Simulation summary

When the protonolysis channel of the gas-phase RuCl₄ + (CH₃)₃CNH₂ reaction leading to Ru((CH₃)₃CNH)Cl₃ + HCl is calculated with CCSD(T)//ωB97X-D3(BJ) (remark: the same calculation in ωB97M-V missed its lab check on transition metals' reaction enthalpies; a ground state's spin is unsure), the enthalpy change from reactants to products at 298 K is -63.4 kJ mol⁻¹. When an In atom (bonded to 5 O at 2.09 to 2.15 Å) in amorphous InZnO_x (In/Zn = 2/1) (pristine structure from quench run 6) is calculated with r2SCAN with semicore states (remark: such values missed their lab check, which had only other elements; a learned potential made the glass), the indium-115 quadrupolar coupling C_Q is 152 MHz. We ran optB88-vdW//rev-vdW-DF2 on the reaction H₂* + I* → HI* + H* on Mo(110) precovered with 6.2 I per nm² (cell cross-section 1.12 nm^2) (remark: not checked against measurements) and found that its reaction energy with each species adsorbed separately is 1.13 eV. We ran r2SCAN on one F atom captured by the Ti monovacancy in RuTi (space group Pm-3m) (F adjacent to 1 Ru and 4 Ti, one Ru_Ti antisite formed by Ru vacating its own site) (remark: not checked against measurements) and found that its binding energy Eb between the vacancy and the F interstitial (zero-point vibrations omitted, positive if binding is favourable) is 2.25 eV and its vacancy trapping energy of interstitial fluorine with zero-point correction (positive when trapping is favorable) is 2.25 eV. When a pair made of a Si-on-C antisite and a F interstitial defect in 4H-SiC (C k-site, spin moment 1 μB at q = +2, 0 μB at q = +1, not the ground-state structure at q = +2 but a metastable one) is calculated with DD-r2SCAN + one-dimensional multiphonon theory with HSE06 coupling (remark: one charge is never the lowest (negative U); such values missed their lab check badly, and real capture can be far faster), the direct MPE hole capture cross section at 300 K (initial charge +1) is 5.1e-17 cm². We ran r2SCAN on polar o-Hf₀.₂₅Zr₀.₇₅O₂ with 6.25% of the cations replaced by Ti (fully relaxed, one Zr₂₃Hf₇Ti₂O₆₄ SQS, lowest unconstrained polarization switching pathway found for 32 f.u.) (remark: not checked against measurements; may be too low; the saddle is unconfirmed) and found that its activation barrier for ferroelectric switching is 33.2 meV per formula unit. We ran RPBE-D3(0) on r2SCAN+rVV10 geometries on one Br atom on free-standing monolayer h-BN, four-atom hole around one N (that N and its three neighbours removed) (at the landing position) (remark: bonds of the sheet break open) and found that its total magnetic moment μ_tot (spin contribution) is 1 Bohr magnetons, its size of the largest atomic magnetic moment antiparallel to the main moment, integrated over its PAW sphere is 0.45 Bohr magnetons and its largest site-projected magnetic moment, absolute value within its PAW sphere is 0.46 Bohr magnetons. We ran HSE06 on Au on Zr's site in monoclinic ZrO2 (space group P21/c) (charge -2, spin 1/2, about C1 symmetry, nucleus: Au with 4 O at 2.06 to 2.22 Å, part of the defect and with the most spin) (remark: transition-metal guests' couplings missed their lab check; the orbital term is left out, and may be large) and found that its ¹⁹⁷Au Fermi contact term a_iso is -198 MHz and its gold-197 anisotropic hf parameter b (A∥ = a + 2b) is -25.5 MHz. When polar orthorhombic (Pca21) Hf0.5Zr0.5O2 with Y on 12.5% of the cation sites and compensating vacancies on 3.12% of the O sites ((111) film at 0% biaxial strain, one quasi-random Hf14Zr14Y4O62 cell, lowest unconstrained path found for polarization reversal in 32 formula units) is calculated with PBEsol (remark: not checked against measurements), the activation barrier for ferroelectric switching is 61.3 meV per formula unit. When Zn on N's site in Ta4N5 (space group I4/m) (the lowest of the inequivalent sites, rich limits set by the pure elements or spontaneous vacancies, ignoring other compounds) is calculated with PBEsol on r2SCAN geometries (remark: not checked against measurements), the dissolution energy of Zn from bulk Zn (Ta-rich) is 1.75 eV and the dissolution energy of Zn from bulk Zn (N-rich) is 4.02 eV. When vanadium (V, which isn't a vacancy) on Pb's site in PbZrO3 (space group Pbam) (on the 4h site with 8 O neighbours at a mean 2.73 Å) is calculated with r2SCAN, the unpaired electron number in the q = +3 state is 0.0, the unpaired electron number in the q = +2 state is 1, the unpaired electron number in the q = +1 state is 2, the unpaired electron number in the q = 0 state is 3, the unpaired electron number in the q = -2 state is 3 and the on-site magnetic moment of V in the +2 charge state, integrated over the PAW sphere is 0.95 Bohr magnetons. We ran HISS + transition-state theory with a kT/h prefactor on missing O atom near the interface of an Al₂O₃ film on Si(001) (2.8 Å into the amorphous Al2O3 from interface 1, the upper (001) face of Si against Al2O3, total charge +1, reaction: H in the O vacancy → the vacancy + H on a nearby anion) (remark: one path at one site in one model; not checked against measurements) and found that its log10 of the zero-point-energy-corrected forward reaction frequency in Hz (s⁻¹) at 125 °C is -30.8, its log10 of the zero-point-energy-corrected forward reaction frequency in Hz (s⁻¹) at 400 °C is -12.7, its log10 of the ZPE-corrected reverse rate constant in s⁻¹ at 125 °C is 4.0 and its log10 of the ZPE-corrected reverse rate constant in s⁻¹ at 400 °C is 7.9. When one Br atom on suspended graphene containing a double vacancy with its 4 rim C atoms replaced by O (activated complex for permeation) is calculated with r2SCAN+rVV10 (remark: bonds of the sheet break open), the total magnetic moment μ_tot (spin contribution) is 0.99 Bohr magnetons. We ran r2SCAN+rVV10 on EtOH adsorbed on bare Ge(111), with adatoms and rest atoms (2×2) (molecular adsorption, coverage 0.60 nm⁻²) and found that its net Bader charge of the adsorbate is -0.01 e and its adsorption-induced vacuum level shift is -0.18 eV. We ran r2SCAN-D4//ωB97X-D3(BJ) on the gas-phase ion-pair formation e⁻ + SeH(NEt2) → SeH⁻ + NEt2⁺ (rearranged) + e⁻ (remark: not checked against measurements) and found that its 0 K thermochemical threshold energy is 4.93 eV. We ran r2SCAN on a pair made of substitutional Al on the Ga site and the Zn vacancy in InGaZnO₄ (space group P2/m) (ordered cations, spin moment of 0 μB in the 0 charge state and 1 μB in the -1 charge state, with the 0 state in a metastable geometry) (remark: one charge is never the lowest (negative U); may be a broken-symmetry spin state; such energies were too low in their lab check) and found that its Eem^vert (e⁻ capture, initial q = 0) is 1.36 eV and its optical ionization energy (vertical) for hole detrapping from charge 0 is 0.43 eV. When substitutional Ag on the Ga site in wurtzite GaN (charge -1, spin 1/2, about C3v symmetry, nucleus: N with 3 Ga at 1.92 to 1.93 Å and 1 Ag at 2.14 Å, with the most spin) is calculated with r2SCAN on HSE06 geometries (remark: in a test radical the isotropic part was over 25% off the all-electron value), the isotropic ¹⁴N hfcc is 39.2 MHz and the ¹⁴N anisotropic hyperfine constant b (A∥ = a + 2b) is 18.6 MHz. We ran r2SCAN+rVV10 on a parallel bilayer of H-WTe2 in AbA AbA stacking (stacking notation starts at the bottom, capitals mark anions) (remark: not checked against measurements) and found that its stacking energy relative to AbA BcB is 81.15 meV per unit cell and its spacing of the atomic planes bounding the van der Waals gap is 4.264 Å. We ran HSE06 on N on O's site next to Zn on In's site in bixbyite In2O3 (space group Ia-3) (charge +1, spin 1/2, on the In site with 6 O at a mean 2.19 Å, about C1 symmetry, nucleus: N with 1 O at 1.37 Å and 2 In at 2.27 to 2.29 Å, part of the defect and with the most spin) and found that its isotropic ¹⁴N hfcc is 30.7 MHz, its ¹⁴N anisotropic hyperfine constant b (A∥ = a + 2b) is 34.5 MHz, its ¹⁴N nuclear quadrupole coupling constant is -5.77 MHz, its quadrupole asymmetry parameter is 0.62, its N↑ − N↓ in the atom's Voronoi cell is 0.669 electrons and its s contribution to the site's PAW-sphere spin magnetisation is 0.019 electrons. We ran HSE06 on a pair made of the Si vacancy and a H interstitial defect in β-Si₃N₄ (space group P6₃/m) (total magnetic moment 1 μB for q = -2 and 0 μB for q = -3) (remark: one charge is never the lowest (negative U); such energies were too low in their lab check) and found that its Eem^vert (e⁻ capture, initial q = -2) is 2.58 eV, its optical ionization energy (vertical) for electron detrapping from charge -3 is 4.13 eV, its vertical emission energy for radiative hole capture at charge state -3 is 1.64 eV and its optical ionization energy (vertical) for hole detrapping from charge -2 is 3.18 eV. We ran DD-RSH-CAM on substitutional In on the Al site in luzonite Ga₀.₇₅Al₀.₂₅As (space group P-43m) (ordered phase of the alloy) and found that its stable dopant charge state q (the only one) is 0.00 e. We ran r2SCAN with semicore states on a Zn atom (bonded to 4 O at 1.84 to 2.09 Å) in amorphous GaZnO_x (Ga/Zn = 1/5) (pristine structure from quench run 5) (remark: such values missed their lab check; a learned potential made the glass) and found that its electric quadrupole interaction constant C_Q(⁶⁷Zn) is -28.9 MHz. We ran CCSD(T) with measured sublimation enthalpies on the reaction Ru(cymene)(chd)(g) + 43/3 O3(g) → Ru(s) + 16 CO2(g) + 11 H2O(g) (chd: 1,3-cyclohexadiene, cymene: p-cymene) and found that its heat of reaction at 298 K (ΔH) is -116.03 eV. When an In atom (bonded to 6 O; 2.65 Å from the defect) at interstitial H (charge -1; as H on metal; nearest metals In at 1.9 Å, In at 2.0 Å, In at 2.6 Å, In at 3.2 Å and In at 3.5 Å) in amorphous InZnO_x (In/Zn = 1/1) is calculated with HSE06 on r2SCAN geometries (remark: such values missed their lab check, which had only other elements; a learned potential made the glass; usually not the lowest form at this charge), the indium-115 quadrupolar coupling C_Q is -96 MHz. We ran PBE0-D3(BJ)//ωB97X-D3(BJ) on gaseous AsMe2(OiPr) (name: isopropoxydimethylarsine) (remark: not checked against measurements; the ion is at best metastable) and found that its adiabatic electron affinity (AEA) is -0.57 eV and its negative-ion vertical detachment energy is 0.97 eV. We ran LAK on r2SCAN geometries on 3C-SiC (F-43m) with Zn on 1.56% of the C sites (7.6×10²⁰ cm⁻³) (periodic array of neutral dopants, at the undoped r2SCAN lattice, no spin-orbit coupling) (remark: not checked against measurements) and found that its shift due to doping of the lowest-energy majority-spin level arising from the splitting of the valence band maximum (VBM) is -0.109 eV, its spectral weight of the lowest level of the split valence band edge (majority spin) is 87 %, its ΔE on doping, 2nd-lowest split VBM level (majority spin) is 1.464 eV and its spectral weight of the next-to-lowest majority-spin level formed by the splitting of the top of the valence band is 10 %. We ran optB88-vdW on rev-vdW-DF2 geometries on an ordered monolayer of the phosphonic acid C6H2F5O3P (R-PO(OH)2 → RPO3H* + ½ H2, R = pentafluorophenyl) on bare (111)-oriented gold surface (3.92 molecules/nm², 2 per cell) (remark: not checked against measurements; without the herringbone reconstruction) and found that its energy change per molecule on reaction of the gas with the uncoated surface (negative if energy is released) is -1.09 eV. When a Ga atom (bonded to 4 O; 3.07 Å from the defect) at an O vacancy holding one H (charge -1; as H on metal; the missing O was bonded to 2 In, 1 Ga and 1 Zn; nearest metals Ga at 2.1 Å, In at 2.1 Å, Zn at 2.5 Å, In at 2.5 Å and In at 3.6 Å) in amorphous indium gallium zinc oxide with an atomic ratio of In:Ga:Zn = 3:2:1 is calculated with r2SCAN (remark: such values missed their lab check; a learned potential made the glass; metals trap two of the electrons, and in HSE06 such forms are almost never as stable as charge +1; includes a lasting rearrangement of the glass), the ⁷¹Ga C_Q is -11.7 MHz and the η (EFG) is 0.85. When an additional Cl atom in a-Ta₅₀Si₂₀N₃₀ (in one cell, at the highest saddle of the easiest endless path, with nearby atoms Ta 2.50, Si 2.54, Ta 2.54, N 2.56, Si 2.60, Ta 2.62, N 2.65 Å away, without zero-point energy) is calculated with r2SCAN (remark: not checked against measurements; the chain of hops may not join up in DFT; for H in metallic glasses such barriers are mostly above the measured ones; a learned potential made the glass), the permeability activation energy EΦ per atom referenced to Cl₂(g) is 2.82 eV. We ran RPBE on the clean RuAl(110) surface with an adsorbed Al_3 cluster (most stable structure located, not reacted with the substrate) (remark: the same calculation in r2SCAN+rVV10 missed its lab check) and found that its average adatom–adatom binding energy per atom of the cluster, isolated-adatom reference (positive = attractive) is 0.03 eV, its ΔE for detaching one adatom to infinite separation on the surface is 0.03 eV, its E/atom above the bulk metal is -0.64 eV and its cluster binding energy per atom with respect to atoms in vacuum (> 0 if bound) is 3.80 eV. When a pair made of substitutional Li on the Al site and substitutional Sc on the Al site in 2H-AlN (charge +1, spin 3/2, about Cs symmetry, nucleus: Al with 4 N at 1.85 to 1.91 Å, 1.91 Å from the atom with the most spin, mean of 2 alike) is calculated with HSE06, the ²⁷Al quadrupolar coupling constant is 5.05 MHz, the quadrupole asymmetry parameter is 0.61, the N↑ − N↓ in the atom's Voronoi cell is -0.003 electrons, the s contribution to the site's PAW-sphere spin magnetisation is -0.003 electrons, the p-orbital spin population in the atom's PAW sphere is -0.004 electrons and the d contribution to the site's PAW-sphere spin magnetisation is 0.004 electrons. We ran r2SCAN on an O atom (bonded to 3 In and 1 Zn; 3.40 Å from the defect) at an O vacancy (charge +2; the missing O was bonded to 2 In and 2 Zn; nearest metals Zn at 1.8 Å, Zn at 2.0 Å, In at 2.4 Å, In at 2.4 Å and Ga at 3.1 Å) in amorphous indium gallium zinc oxide with an atomic ratio of In:Ga:Zn = 5:1:3 (remark: such values missed their lab check; a learned potential made the glass; includes a lasting rearrangement of the glass) and found that its C_Q(¹⁷O) is 3.04 MHz and its η (EFG) is 0.33.